lead vanadium oxide (PbVO3) (space group Pnma); r²SCAN+DMFT at 600 K with no U on the anions, paramagnetic, at long wavelengths; long-wavelength refractive index from DMFT 2.39
palladium copper hydride (Pd3CuH4) (space group Pbam), (120) surface plane; DFT-r2SCAN; surface energy γ 0.65 J/m2
lanthanum aluminum chromium sulfide (La3AlCrS7) (space group P6_3); r²SCAN with independent particles and HSE06's gap, at long wavelengths; long-wavelength birefringence in the independent-particle approximation 0.357; index of refraction n(λ → ∞) at the independent-particle level 2.59
Cs2AlOHF5 (space group C2/m), element: O; the Bethe-Salpeter equation for an X-ray absorption spectrum (on r²SCAN's bands); σ_abs at the first O K-edge XAS peak (BSE) 5.93 Mb